- rhombohedral NaPt<sub>2</sub>S<sub>3</sub> [R-3m]: optB86b-vdW volume 20.4 Å³/atom